{"formula": "barium magnesium phosphide BaMg2P2", "sg": "P-3m1", "case": "point defect Va_Ba, at the allowed chemical potentials that minimize its formation energy", "xc": "r2SCAN+rVV10 with HSE06 band edges", "E_form at the VBM (q = -1) [eV]": 3.02, "E_form at the VBM (q = -2) [eV]": 3.62}
{"formula": "stibioclaudetite (SbAsO3)", "sg": "P21/c", "case": "F on O's site, site 4e at 0.02 0.59 0.67, in the growth that favours it most", "xc": "r2SCAN+rVV10 with HSE06 band edges", "E_form at the VBM (q = +1) [eV]": -1.38, "E_form at the VBM (q = 0) [eV]": 1.72, "E_form at the VBM (q = -1) [eV]": 4.27}
{"formula": "monoclinic NaS2Sb", "sg": "C2/c", "case": "point defect Na_i, at the allowed chemical potentials that minimize its formation energy", "xc": "r2SCAN with HSE06 band edges", "remark": "further charges may be stable", "E_form at the VBM (q = +1) [eV]": 0.46}
{"formula": "B6Ba3O16Si2", "sg": "P-1", "case": "point defect H_i, at the allowed chemical potentials that minimize its formation energy", "xc": "r2SCAN with HSE06 band edges", "E_form at the VBM (q = +1) [eV]": -1.78, "E_form at the VBM (q = -1) [eV]": 6.36}